Computed values

Q: What does r2SCAN meta-GGA give for SrPt2Cd3 [P6/mmm]?
A: The enthalpy of formation is -0.52 eV/atom.

Task: estimate the HSE06 hybrid DFT result for GeSn2 [P3m1] (remark: doubtful: it includes the strain energy of another functional's geometry).
Answer: enthalpy of formation 0.08 eV/atom

Q: What does r2SCAN meta-GGA give for NbWMoO9 [P3m1]?
A: The enthalpy of formation is -2.19 eV/atom.

Q: What does r2SCAN meta-GGA give for NiCuAl2 [Fm-3m]?
A: The enthalpy of formation is -0.47 eV/atom.

Task: estimate the r2SCAN meta-GGA result for Ba4BiCl5 [Immm].
Answer: enthalpy of formation -2.46 eV/atom

Task: estimate the PET-OMat-S (machine-learned potential) result for RuCu3Ni2 [P3m1].
Answer: enthalpy of formation 0.14 eV/atom

Task: estimate the r2SCAN meta-GGA result for Pd6In3HfGa2 [Cmmm].
Answer: enthalpy of formation -0.63 eV/atom

Task: estimate the GGA-PBEsol result for Ta2Mo3 [R-3m].
Answer: enthalpy of formation -0.17 eV/atom